Calculated properties

r2SCAN predicts that Nb<sub>2</sub>NiGa<sub>3</sub> [#194] has an interband ε2 (3 eV) of 14 and an interband ε2 (5 eV) of 13.

r2SCAN predicts that LaZn<sub>2</sub>Ge<sub>2</sub> [#139] has an interband ε2 (3 eV) of 18 and an interband ε2 (5 eV) of 9.4.

r2SCAN gives Ca<sub>3</sub>Ag<sub>2</sub>Zn [#65] an interband ε2 (3 eV) of 5.2 and an interband ε2 (5 eV) of 3.2.

r2SCAN predicts that Ba<sub>2</sub>Cu<sub>4</sub>BiSb<sub>3</sub> [#115] has an interband ε2 (0.5 eV) of 35, an interband ε2 (0.75 eV) of 20, an interband ε2 (1 eV) of 11, an interband ε2 (1.25 eV) of 6.1, an interband ε2 (1.5 eV) of 4.8 and an interband ε2 (2 eV) of 9.1.